## beta-vanadium pentoxide, tin on the vanadium site
the study of a defect (r2SCAN+rVV10, along one configuration coordinate) results
FWHM of the defect emission band at 300 K: 0.58 eV
Huang–Rhys parameter S of the defect center: 13.9

## orthorhombic Cu2GeTeS2 [Imm2, orthorhombic], niobium on the copper site
the study of a defect (r2SCAN, along one configuration coordinate) results
FWHM of the defect emission band at 300 K: 0.20 eV
Huang–Rhys parameter S of the defect center: 5.9

## zinc-blende aluminum phosphide [F-43m, cubic], silver on the aluminum site
the study of a defect (r2SCAN, along one configuration coordinate) results
FWHM of the defect emission band at 300 K: 0.25 eV
Huang–Rhys parameter S of the defect center: 3.8

## monoclinic GeNb2O6 [C2/c, monoclinic], titanium on the niobium site
the study of a defect (r2SCAN, along one configuration coordinate) results
FWHM of the defect emission band at 300 K: 0.58 eV
Huang–Rhys parameter S of the defect center: 11.3